Computed values

DFT (LDA) predicts that InNi$_2$F$_8$ in #12 (remark: not the ground state) has a magnetization M of 0.24 μB/atom. DFT-r2SCAN predicts that Ba2CrNbS4O2 in I4/mmm (remark: not the ground state) has a magnetization M of 0.30 μB/atom. PBEsol+SOC gives Ni3Co2Cu in P-3m1 (on the lattice of Ti3Co2Cu) a magnetization M of 0.95 μB/atom. mBEEF gives Ru$_2$Si in #189 (lattice fixed to that of Pd$_2$Si) a magnetization M of 0.26 μB/atom.